Hf2VCN2 in Imm2, (010)-plane biaxial strain: -1.5% by PET-OMAD-S (machine-learned potential) (remark: not the ground state) -> volume 10.5 Å³ per atom
Ta3VO8 in Cmmm by vdW-DF-C09 -> net magnetic moment 0.26 μB per atom
CrNbTe4, isolated sheet by HSE03 (remark: doubtful: this k-mesh is coarse for a metal) -> work function 4.84 eV
SrNi2As2 in I4/mmm, (001)-plane biaxial strain: +1% by LDA -> density of states within about 0.2 eV of the Fermi level 0.598 states/eV per atom